PBE predicts that WGeSi in I4mm has an average DOS within approximately ±0.2 eV of the Fermi level of 0.177 states/eV per atom and a mean Fermi velocity ⟨vF⟩ of 4.777 10⁵ m/s.
PBEsol gives the Co2GeSi(001) surface in P21 (13.5 Å thick) a surface energy of 2.23 J m⁻².
PBE+D3(BJ) gives an isolated sheet of 4H-tin disulfide in P63mc (2 ML) an E_vac − E_VBM of 6.72 eV. When SnS2 (P-3m1) is measured, the ionisation energy is 6.44 eV (single crystal, 300 K, slight surface contamination, possible band bending, XPS).
HSE06@PBE predicts that the wurtzite boron nitride(11-20) surface (7.7 Å thick) has an EA of 2.08 eV. In the lab, BN (cubic, F-43m) shows an electron affinity of -0.3 eV.
PBEsol predicts that a neutral native Si interstitial in Ge3Si2 in R-3m (Ge-rich limit, 30-atom supercell) has a formation enthalpy of 2.97 eV.
r2SCAN gives the B3 beryllium sulfide(110) surface (5.2 Å thick) a mean nearest-neighbour distance of 2.045 angstrom, a distance between the top and bottom atomic planes of the slab of 3.617 angstrom and a minimum interatomic distance of 2.020 angstrom.
LDA gives a neutral monovacancy in Al (aluminum) in Fm-3m (27-atom supercell, elemental reference states) (remark: doubtful: it includes the strain energy of another functional's geometry) a formation enthalpy of 0.69 eV. In the lab, Al (fcc, Fm-3m) shows a vacancy formation energy of 0.67 eV (weighted average of published experiments).
LDA predicts that Cd2Zn3S4Se in R3m (remark: doubtful: it includes the strain energy of another functional's geometry) has a formation energy per atom of -0.67 eV/atom.
HSE06@PBE gives the InGaN2(010) surface in Pmc21 (17.7 Å thick) an E_vac − E_VBM of 5.87 eV.
PBEsol predicts that In3Al2P3As2 in R3m has an atomic volume of 24.3 Å^3/atom.
PBEsol gives the (010) surface of MnFe2Co2 in Imm2 (3.5 Å film) a mean nearest-neighbour distance of 2.413 angstrom, a distance between the top and bottom atomic planes of the slab of 2.220 angstrom and a minimum interatomic distance of 2.400 angstrom.
LDA gives the hexagonal cadmium selenide(10-10) surface (15.2 Å thick) a calculated minimum direct band gap of 0.870 eV. As measured, bulk CdSe (P63mc) has a band gap of 1.7 eV (300 K).
PBE predicts that AuCu2 in P-3m1 has a lattice parameter a of 2.782 angstrom, a unit-cell edge length c of 6.429 angstrom, a density of 12.49 g/cm^3, a mean nearest-neighbour distance of 2.601 angstrom and a minimum interatomic distance of 2.523 angstrom.
PBEsol gives rhombohedral GaLaO3 in R-3c (remark: doubtful: it includes the strain energy of another functional's geometry) a formation energy per atom of -2.81 eV/atom.
PET-OMAD-S (machine-learned potential) predicts that the Ge4SiC3(11-20) surface in P3m1 (6.7 Å thick) has a surface energy of 1.05 J m⁻².
SCAN predicts that the (001) facet of AlTaO4 (aluminum tantalate) in P2/c (9.8 Å thick) has an E_vac − E_VBM of 7.08 eV.